First-principles data

| Formula | Symmetry | System | Method | Remark | Result |
|---|---|---|---|---|---|
| bond scission of adsorbed NH2NH that gives NHNH* and H* on ruthenium (10-15) | - | - | harmonic transition-state theory on optB88-vdW//rev-vdW-DF2 | the same calculation in rev-vdW-DF2 missed its lab check on barriers | base-10 logarithm of the forward reaction rate constant in s⁻¹ at 200 °C 6.0; base-10 logarithm of the forward reaction rate constant in s⁻¹ at 300 °C 7.3; base-10 logarithm of the forward reaction rate constant in s⁻¹ at 400 °C 8.2; 300 °C reverse rate constant per site at unit coverages, log10(k/s⁻¹) 1.8 |
| MgO | Fm-3m | Ga on Mg's site, in its lowest form at each charge | HSE06 | not checked against measurements | formation energy relative to the unstrained crystal at -1.5% hydrostatic volume strain, charge +1, Fermi energy at the valence band edge -8 meV; formation energy relative to the unstrained crystal at +1.5% hydrostatic volume strain, charge +1, Fermi energy at the valence band edge 9 meV; change in defect formation energy at -2% biaxial strain in the (001) plane for charge state +1, with the Fermi level at the VBM 32 meV; change in defect formation energy at +2% biaxial strain in the (001) plane for charge state +1, with the Fermi level at the VBM 41 meV; formation energy change ΔE_form at the VBM for defect charge +1 (uniaxial stress ∥ [110], -1% strain) 29 meV; formation energy change ΔE_form at the VBM for defect charge +1 (uniaxial stress ∥ [110], +1% strain) 49 meV |
| bare Rh(111) | - | ordered monolayer of the thiol C12H26S (R-SH → RS* + ½ H2, R = dodecyl), 4.6 molecules per nm², 2 per cell | r²SCAN+rVV10 on rev-vdW-DF2 geometries | this kind of calculation missed its lab check; such changes were mostly too negative | WF shift vs. uncoated substrate -1.67 eV |
| peroxide defect formed by hole self-trapping (charge state +2) in amorphous In-Ga-Zn-O (In:Ga:Zn = 5:1:3) | - | on atoms within a few Å of an O site at the top of the valence band, originally bonded to Zn at 1.90 Å, Zn at 1.94 Å, Zn at 1.95 Å, In at 2.64 Å, Fermi level at the conduction band minimum, against the perfect film | DD-PBE0 | a learned potential made the glass; not checked against measurements, and a related check on crystals missed; one site in one model | defect formation energy E^f[X^q] for q = +2 2.82 eV |
| OH-terminated amorphous InGaZnO4 (6.9 OH nm⁻²) | - | reaction OH* + N2H4 → NHNH2* + H2O (surface group's replacement), slab area 1.16 nm² per cell | r²SCAN+rVV10 | one patch of a glass that a learned potential made | saddle-point distance R(H···O) of the bond formed in the reaction 1.22 Å; saddle-point distance R(Ga···N) of the bond formed in the reaction 2.05 Å; saddle-point distance R(N···H) of the bond broken in the reaction 1.29 Å; saddle-point distance R(Ga···O) of the bond broken in the reaction 2.09 Å; lower bound for the imaginary frequency ν‡ at the saddle point 995 cm^-1 |
| GaN(0001), with three Cl for every four top Ga atoms | - | one impact of a neutral 25 eV Ne atom, incident along the normal, on a line that passes 1.42 Å from Cl 1.8 Å above the top and 0.16 Å from Ga 0.1 Å below the top, slab at 0 K, at the moment of the greatest force on the projectile | r2SCAN | not checked against measurements; one trajectory, not a mean | potential energy change ΔE_pot from the resting slab and far-off projectile 10.25 eV |
| wurtzite Al0.67Sc0.33N with Ca on 4.17% of the cation sites and O on 4.17% of the anion sites | - | stress-free, one quasi-random Al30Sc16Ca2N46O2 cell, uniform polarization reversal through the layered hexagonal structure | r²SCAN+rVV10 | this method missed its lab check; real films switch at far lower fields | intrinsic Ec from the steepest slope of the path (forward) 12.1 MV/cm; intrinsic Ec from the steepest slope of the path (backward) 13.2 MV/cm |
| Zr2Cu | I4/mmm | r2SCAN structure | r2SCAN | the lattice has imaginary phonons at 295 K in one or more functionals | Sharvin conductance per unit area through the (001) plane 0.358 ×10¹⁵ S/m²; Sharvin conductance per unit area through the (100) plane 0.513 ×10¹⁵ S/m²; Sharvin conductance per unit area through the (110) plane 0.496 ×10¹⁵ S/m²; Sharvin conductance per unit area through the (101) plane 0.504 ×10¹⁵ S/m²; Sharvin conductance per unit area through the (111) plane 0.495 ×10¹⁵ S/m² |
| NiCl2(10-14) | - | top Ni atom (originally bonded to 5 Cl) carrying 2 OH (the surface has 2 Cl fewer), 1.44 nm² cell | r²SCAN+rVV10 | - | net Bader charge on the Ni atom 1.20 e; total Bader charge on the ligands -1.21 e; outward displacement of the Ni atom -0.24 Å; minimum Ni-surface bond length 2.29 Å; number of bonds still linking the Ni atom to the surface 3 |
| the reaction Al(CH3CH(CH2)CH3)2(Cp)* → Al(CH3CH(CH2)CH3)2* + (Cp)* on Al-terminated Al3Ta(110) | - | - | optB88-vdW//rev-vdW-DF2 | this method puts whole depositions too far uphill | reaction energy relative to isolated adsorbed species, without coadsorbate interactions -0.63 eV |
| O vacancy near the interface of monoclinic HfO2 with its (001) face on amorphous SiO2 | - | 6.2 Å deep in the a-SiO2 layer measured from interface 1, bonded to 2 Si | HSE06 | one site in one model | total spin moment in charge state +2 0.00 μ_B; minimum Si–Si distance across the vacancy (q = +2) 4.10 Å |
| Zr(NEtMe)4 adsorbed on bare Si(100), with buckled dimers (p(2×2)) | - | molecularly adsorbed at 0.42 per nm² | r²SCAN+rVV10 | this method missed its lab check; partly dissociated, with a bond stretched by over 18% | energy of adsorption, negative when adsorption is favorable -4.31 eV |
| SiCl2 adsorbed on amorphous SiO2 with 4.1 OH per nm² | - | coverage 0.69 per nm², intact | rev-vdW-DF2//r²SCAN+rVV10 | the same calculation in r2SCAN+rVV10 missed its lab check; one small patch, and a learned potential made the glass; the surface is metastable, as it has a lower form; at best metastable, as a reacted form is lower in r2SCAN+rVV10 | energy of adsorption, negative when adsorption is favorable -0.89 eV |
| monoclinic hafnium(IV) oxide | - | Ru-on-Hf substitution, charge 0, spin 1, about C1 symmetry, nucleus: Hf with 7 O at 2.04 to 2.22 Å, 3.16 Å from the atom with the most spin | PBEsol on HSE06 geometries | hardly checked against measurements for such a metal; the isotropic part lacks core polarization | isotropic hyperfine coupling constant of ¹⁷⁷Hf 10.5 MHz; axial hyperfine constant b of hafnium-177 with A∥ = a + 2b 0.62 MHz |
| Ta in place of Hf paired with N in place of O at the 180° domain wall on (010) in polar orthorhombic (Pca21) HfO2 | - | with the tetragonal pattern reversed and the polar layers in register, which is locally Pbca, charge 0, defect at (0, 0, 0) and (0.25, -0.25, 0.25) of the non-polar parent's cell, 3-fold O site, one defect per 53 Å² of wall | r²SCAN+rVV10 | - | smallest N bond length, lower-energy domain 1.91 Å; net atomic charge of N from Bader analysis, preferred domain -1.61 e |
| Pt(111) with 0.9 F per nm² on its terrace | - | etch step *PtF5 + *F → PtF6(g) (the Pt is an adatom, and takes F from the terrace), 1.07 nm² cell | rev-vdW-DF2//r²SCAN+rVV10 | not checked against measurements; a higher saddle may lie on the way; a lower path may exist; its electronic state is in doubt; other bonds change too | E_act 0.84 eV; energy barrier of the back reaction from the adsorbed products 0.73 eV |
| Σ7(321)[-111] symmetric tilt GB of CsCl-type RuAl with S replacing Al | - | 3.0 solute atoms/nm² | PBEsol + Landauer transport | the same calculation in r2SCAN missed its lab check on pure metals' clean boundaries; may not be converged | increase in resistance-area product over the clean boundary -0.020 fΩ m²; resistance-area product 1.04 fΩ m²; ⟨R⟩, average electron reflection probability 58.8 %; area-normalised Landauer conductance, G/A 0.5633 ×10¹⁵ S/m² |
| gas-phase dissociative electron attachment e⁻ + GeH(NMe2) → Ge(NMe2) + H⁻ | - | - | ωB97M-V//ωB97X-D3(BJ) | not checked against measurements | thermodynamic threshold energy at 0 K 2.18 eV |
| cubic diamond (carbon) | - | F on a lattice site, charge 0, spin 3/2, about C3v symmetry, nucleus: C with 4 C at 1.53 to 1.55 Å, 2.32 Å from the atom with the most spin, mean of 6 alike | HSE06 | a state with opposed spins is lower; not HSE06's ground state | isotropic HFCC for ¹³C 13.1 MHz; ¹³C anisotropic hyperfine parameter b (A∥ = a + 2b) 1.49 MHz; N↑ − N↓ in the atom's Voronoi cell 0.036 electrons; net s-electron spin within the atom's projector augmented-wave sphere 0.006 electrons; integrated p spin density inside the atomic PAW sphere 0.020 electrons |
| the aqueous equilibrium [CeF2(H2O)6]⁺ + F⁻ ⇌ [CeF3(H2O)3] + 3 H2O | - | - | r²SCAN-D4/SMD//B3LYP-D4 with 12 explicit outer waters | the same calculation in ωB97M-V/SMD missed its lab check; the method's mean absolute error on like measurements is 1.9 log units; Ce's f orbital was held fixed, which can move it by several kJ/mol | common logarithm of the equilibrium binding constant at 25 °C -3.6 |
| Al,F-codoped polar orthorhombic HfO2 (Pca2₁) with Al on 3.12% of cation sites and F on 1.56% of anion sites | - | mechanically free, single Hf31AlO63F SQS, monodomain, long axis as 1, polarization as 3, sign of P taken from the fluorite reference | r2SCAN | not checked against measurements | elastic stiffness coefficient c11 (Voigt notation) 355 GPa; elastic stiffness coefficient c22 (Voigt notation) 408 GPa; elastic stiffness coefficient c33 (Voigt notation) 406 GPa; elastic stiffness coefficient c23 (Voigt notation) 132 GPa; elastic stiffness coefficient c13 (Voigt notation) 100 GPa; elastic stiffness coefficient c12 (Voigt notation) 134 GPa |
| ion-pair production in the gas phase (e + W(CO)5(N2) → N2⁺ + W(CO)5⁻ + e) | - | - | B2GP-PLYP-D3(BJ)//ωB97X-D3(BJ) | not checked against measurements | thermodynamic threshold energy at 0 K 14.53 eV |
| gaseous LaF3 | - | name: lanthanum trifluoride | B2GP-PLYP-D3(BJ)//ωB97X-D3(BJ) | not checked against measurements | electron affinity at the fixed neutral geometry 0.76 eV; electron affinity E(optimized neutral) − E(optimized anion) 0.85 eV; vertical detachment energy of the anion 1.04 eV |
| (001) silicon with HfO2 over an interlayer of SiO2 | - | Si atom (bonded to 4 Si at 2.32 to 2.38 Å; 1.8 Å into the Si from the Si/SiO2 interface at the channel's lower face) in a stack | HSE06 | one small model of the interface | q_Si (IAO, ground state) -0.16 e |
| tetragonal (P42/nmc) ZrO2 with La on 12.5% of the cation sites and compensating vacancies on 3.12% of the O sites, with the dopants filling adjacent cation planes in turn, normal to the polar phase's c axis | - | stress-free, Zr28La4O62 cell | LDA | not checked against measurements; the tetragonal cell is distorted, and is tetragonal only on average | min(apc, bpc, cpc) 5.101 Å; intermediate pseudocubic lattice constant 5.126 Å; maximum pseudocubic lattice parameter 5.155 Å |
| SiMe4 adsorbed on TiN(111), with a full layer of O in the places of the next N | - | coverage 1.08 per nm², intact | r²SCAN+rVV10 | an idealized termination | nearest nonbonded approach of adsorbate H to surface Ti 3.46 Å |
| reactant-complex minimum on the gas-phase potential energy surface for the silylation InF3 + Si2H6 → In(SiH3)F2 + SiH3F | - | 2S+1 = 1 | PW6B95-D3(BJ)//ωB97X-D3(BJ) | not checked against measurements | enthalpy relative to the separated reactants at 298 K -40.9 kJ mol⁻¹ |
| amorphous In-Zn oxide (In:Zn = 1:1) | - | In atom (bonded to 6 O; 3.81 Å from the defect) at interstitial H (charge -1; as a hydroxyl; nearest metals In at 2.6 Å, In at 2.6 Å, Zn at 2.7 Å, In at 2.7 Å and In at 2.9 Å) | r2SCAN | such values missed their lab check, which had only other elements; a learned potential made the glass; it may ionize in a larger cell; metals trap two of the electrons, and in HSE06 such forms are almost never as stable as charge +1 | quadrupole coupling constant C_Q of ¹¹⁵In 130 MHz; asymmetry ηQ of the quadrupole coupling tensor 0.37 |
| gas-phase reaction VOCl3 + HF → VOFCl2 + HCl | - | - | CCSD(T)//PBE0-D3(BJ) | not checked against measurements; the barrier from the reactants' complex may be much higher | ΔH‡ (298 K), one step, relative to separated reactants 51.5 kJ mol⁻¹ |
| PbTiO3 in its perovskite form | - | (001) film at +3% biaxial strain, space group Pmc21, pseudocubic axes a ≤ b, single domain at 0 K and fixed strain | r²SCAN+rVV10 with PBEsol's Born charges and ε∞ | this method missed its lab check; functionals give different space groups; the cell is polar, so this may be a frozen ferroelectric's response | Tr(ε_static)/3 103; static out-of-plane permittivity 90.6; static relative permittivity along the a axis 109; static εr along b 109; static permittivity εc 90.6 |
| 4H-SiC(0001) surface with each topmost Si atom terminated by one H atom | - | etch step (*C)3SiH + HF(g) → (*C)3SiF + H2(g) (HF replacing H), supercell cross-section 0.98 nm² | r²SCAN+rVV10 | on the hexagonally stacked one of this polytype's two terraces | vacuum-aligned highest occupied level of the product slab, free of gaseous products -6.31 eV; lowest unoccupied energy level of the slab relative to vacuum after the reaction step and removal of any gaseous product -3.49 eV; outward surface dipole change per cell from before to after the step, with any gas-phase product removed -0.10 e Å |
| gaseous [NbF5]2 | - | name: niobium pentafluoride dimer | PBE0-D3(BJ)//ωB97X-D3(BJ) | not checked against measurements | vertical ionisation energy (VIE) 14.25 eV; adiabatic ionisation energy 12.75 eV; electron affinity at the fixed neutral geometry 2.32 eV; electron affinity E(optimized neutral) − E(optimized anion) 2.86 eV; vertical detachment energy of the anion 3.85 eV |